Calculated properties

compound & case & method & remark & effective coordination number in cation layer 1 (counted from the surface, mean of both faces) & effective coordination number in cation layer 2 (counted from the surface, mean of both faces) & effective coordination number in cation layer 3 (counted from the surface, mean of both faces) \\
\hline
freestanding HfO$_{2}$ membrane with (010) faces and 6 cation layers, derived from the monoclinic P21/c polymorph & nothing adsorbed on either face & r2SCAN+rVV10 & not checked against measurements & 5.3 & 6.5 & 6.6 \\